Calculated properties

| Crystal | Symmetry | Case | Method | Remark | Result |
|---|---|---|---|---|---|
| cubic AlAs | - | (111)-plane biaxial strain: +2%, cell clamped out of plane | DFT (PBEsol) | - | strain energy 9.608 meV atom⁻¹; avg. in-plane stress (+ = tension) 3.274 GPa |
| Al$_3$HfNi$_4$ | P4/mmm | - | DFT (PBEsol) | - | electronic DOS in a window of about ±0.2 eV centered on the Fermi energy 0.487 states/eV per atom; modulus of rigidity (Hill average) 68.75 GPa; Hill Young's modulus E$_H$ 181.8 GPa; C$_{11}$ 280.5 GPa; C$_{12}$ 77.56 GPa; C$_{13}$ 149.4 GPa |
| ordered Mg$_{0.5}$Hg$_{0.5}$Te | P$\bar{4}$m2 | - | HSE06 hybrid DFT | - | formation energy referenced to the F$\bar{4}$3m phases of HgTe and MgTe 9.039 meV atom⁻¹ |
| Ca$_2$GaIrRuSi | Pmm2 | - | HSE06 hybrid DFT | - | incompressibility 65 GPa |
| Br$_3$PSr$_3$ | Pm$\bar{3}$m | - | DFT-LDA | - | theoretical electronic band gap 1.37 eV |
| GaHgIrRh | F$\bar{4}$3m | - | HSE06 hybrid DFT | - | electronic DOS in a window of about ±0.2 eV centered on the Fermi energy 0.265 states/eV per atom; average band velocity magnitude at E$_F$ 8.373 10⁵ m/s; modulus of rigidity (Hill average) 41.87 GPa; Hill Young's modulus E$_H$ 117.6 GPa; C$_{11}$ 263.3 GPa; C$_{12}$ 176.1 GPa |
| GeNaSb | P6$_3$mc | - | HSE06 hybrid DFT | - | theoretical smallest direct gap 0.973 eV |
| Cu$_9$Rh$_2$Sn | Immm | - | SG4 | - | electronic DOS in a window of about ±0.4 eV centered on the Fermi energy 0.528 states/eV per atom; formation energy referenced to the I4/mmm phases of Cu$_3$Sn and Cu$_3$Rh -18.55 meV atom⁻¹ |
| RbScGeBr6 | P312 | - | MS0 | doubtful | orientationally averaged effective hole mass (harmonic average) 6.630 m₀ |
| Pb4CdS5 | I4 | - | DFT (PBEsol) | - | m$_e$* 0.20 m₀ |
| F$_6$GaY | Fm$\bar{3}$m | (001)-plane biaxial strain: +2%, cell clamped out of plane | HSE06+BSE | - | E$_b$^exc of the direct-exciton ground state 2.294 eV; first bright exciton energy E$_X$ 6.864 eV; real part of the complex refractive index at 589 nm with excitonic effects 1.487 |
| Cd2Mg5O7 | R3m | - | MACE-MPA-0 (machine-learned potential) | - | lowest zone-center optical phonon frequency (negative if imaginary) 29.15 1/cm |
| FeKO$_3$ | R3 | - | PBEsol+SOC | - | magnetic moment per atom 0.00 μ_B/atom |
| Ba$_2$Br$_6$KTl | R3 | - | rev-vdW-DF2 | - | lowest zone-center optical phonon frequency (negative if imaginary) 32.87 1/cm |
| CrMo$_2$Ti | P4/mmm | - | DFT (PBEsol) | - | atomic volume 14.3 Å3/atom |
| AlAuBaGe$_2$ | I4mm | - | DFT-LDA | - | atomic volume 21.5 Å3/atom |
| CsRbLi4AsP | Pmm2 | - | PBEsol+D3(BJ) | - | ΔE$_f$ -0.59 eV atom⁻¹ |
| GeNi$_2$Pd$_2$Si | P4mm | - | rev-vdW-DF2 | - | ΔE$_f$ -0.56 eV atom⁻¹ |
| InMn$_2$Rh | F$\bar{4}$3m | - | r²SCAN+rVV10 | not the ground state | electronic DOS in a window of about ±0.2 eV centered on the Fermi energy 0.302 states/eV per atom; average band velocity magnitude at E$_F$ 6.606 10⁵ m/s; near-E$_F$ spin polarization 35.25 %; maximum site-projected spin moment 4.048 μ_B |
| Ga4SnSb2Te | I-42m | at 2 GPa | DFT (PBEsol) | - | lowest zone-center optical phonon frequency (negative if imaginary) 42.48 1/cm |
| H$_6$KRhSr | F$\bar{4}$3m | - | DFT-LDA | - | m$_e$* 0.59 m₀ |
| ordered Zn$_{0.5}$Cd$_{0.5}$Se | Cm | - | DFT (PBEsol) | - | highest phonon frequency at q = 0 for the cell used in the calculation 209.8 1/cm |
| Co2Ga2Ge | P-3m1 | - | HSE12 | without LO-TO splitting | maximum zone-center phonon frequency (no LO-TO splitting) 282 1/cm |
| MgScCuPt | P4mm | - | rSCAN | - | electronic DOS in a window of about ±0.2 eV centered on the Fermi energy 0.482 states/eV per atom |
| Cl$_4$La$_4$SSe$_3$ | Pm | (001) biaxial strain, ε = +1.2% | r2SCAN meta-GGA | - | strain energy 2.510 meV atom⁻¹; avg. in-plane stress (+ = tension) 1.309 GPa |
| K2CaCdSb2 | P-4m2 | - | HLE17 | doubtful | orientationally averaged effective hole mass (harmonic average) 0.494 m₀ |
| C$_5$MoSi$_3$Ti | P3m1 | - | HSE06 hybrid DFT | - | theoretical electronic band gap 0.00 eV |
| ClMgO$_4$Ru | C2/m | - | r2SCAN meta-GGA | doubtful: two programs disagree under PBEsol | cell length a 8.771 angstrom; interaxial angle β in the conventional cell 116.9 degrees |
| B$_2$CaHfO$_6$ | R$\bar{3}$c | (0001)-plane biaxial strain: -3.6%, cell clamped out of plane | SevenNet-0 (machine-learned potential) | - | strain energy 29.49 meV atom⁻¹; avg. in-plane stress (+ = tension) -12.23 GPa |
| K$_2$Mg$_3$P$_4$Pb | C222 | - | TASK | - | theoretical electronic band gap 0.99 eV |
| Br$_6$CaCsLa | P312 | - | DFT (PBEsol) | - | lowest zone-center optical phonon frequency (negative if imaginary) 18.53 1/cm; ε$_∞$ (isotropic average) 2.841; polarization-averaged long-wavelength refractive index 1.686; double refraction (n$_e$ − n$_o$) -0.079 |
| B$_2$W$_3$ | P4/mbm | - | PET-OMat-S (machine-learned potential) | - | C$_{44}$ 198.3 GPa; Poisson's ratio (Voigt–Reuss–Hill average) 0.282; polycrystalline longitudinal sound velocity 5.740 km/s; polycrystalline transverse sound velocity 3.163 km/s; θ$_D$ from elastic constants 463.0 K |